First-principles data

With ωB97X-D3(BJ), we obtain for gaseous Mg(EtCp)⁻ (singlet, anion of: (ethylcyclopentadienyl)magnesium) a shortest center-to-ligand Mg-C distance of 2.598 Å and a longest center-to-ligand Mg–C distance of 2.620 Å.
Calculations on gaseous MgCpMe with PBE0-D3(BJ) yield a shortest center-to-ligand Mg-C distance of 2.077 Å, an upper end of the range of central Mg to ligand C distances of 2.326 Å, an intrinsic atomic orbital charge on the central Mg of 1.55 e and a Bader partial charge on the Mg centre of 1.62 e.
Calculations on gaseous Mg(allyl)2 (name: bis(allyl)magnesium) with ωB97X-D3(BJ) yield a shortest center-to-ligand Mg-C distance of 2.172 Å, a longest center-to-ligand Mg–C distance of 2.369 Å and an allyl-Mg-allyl angle of 160 degrees.
Calculations on gaseous MgCp2(thf) (thf: tetrahydrofuran) with PBE0-D3(BJ) yield a shortest center-to-ligand Mg-C distance of 2.388 Å, an upper end of the range of central Mg to ligand C distances of 2.447 Å, a Mg-O internuclear separation (center-ligand) of 2.144 Å, an intrinsic atomic orbital charge on the central Mg of 1.76 e and a Bader partial charge on the Mg centre of 1.74 e.